{"compound": "freestanding (011)-oriented ZrO₂ thin film 8 cation layers thick, cut from the ferroelectric orthorhombic Pca2_1 phase", "system": "polarization along c, HF adsorbed on both sides, 1 per side per 38 Å² surface cell", "method": "r2SCAN+rVV10", "remark": "not checked against measurements; it may have no barrier to the lower form; only metastable", "mean metal–ligand bond distance ⟨d⟩ in metal layer 1 numbered from the positive polar face [Å]": 2.088, "mean metal–ligand bond distance ⟨d⟩ in metal layer 2 numbered from the positive polar face [Å]": 2.156, "mean metal–ligand bond distance ⟨d⟩ in metal layer 3 numbered from the positive polar face [Å]": 2.127, "mean metal–ligand bond distance ⟨d⟩ in metal layer 4 numbered from the positive polar face [Å]": 2.133, "mean metal–ligand bond distance ⟨d⟩ in metal layer 5 numbered from the positive polar face [Å]": 2.127, "mean metal–ligand bond distance ⟨d⟩ in metal layer 6 numbered from the positive polar face [Å]": 2.134}
{"compound": "a free-standing (001) film of 6 cation layers cut from polar orthorhombic (Pca21) Hf0.5Zr0.5O2", "system": "polar axis c, Hf and Zr in alternate planes, in-plane lattice relaxed, with areas as cut, with 1 × (OH⁻ added on the positive face and H⁺ added on the negative face) per 26 Å² cell", "method": "r2SCAN+rVV10", "remark": "not checked against measurements", "mean metal–ligand bond distance ⟨d⟩ in metal layer 1 numbered from the positive polar face [Å]": 2.085, "mean metal–ligand bond distance ⟨d⟩ in metal layer 2 numbered from the positive polar face [Å]": 2.141, "mean metal–ligand bond distance ⟨d⟩ in metal layer 3 numbered from the positive polar face [Å]": 2.137, "mean metal–ligand bond distance ⟨d⟩ in metal layer 4 numbered from the positive polar face [Å]": 2.138, "mean metal–ligand bond distance ⟨d⟩ in metal layer 5 numbered from the positive polar face [Å]": 2.138, "mean metal–ligand bond distance ⟨d⟩ in metal layer 6 numbered from the positive polar face [Å]": 2.099}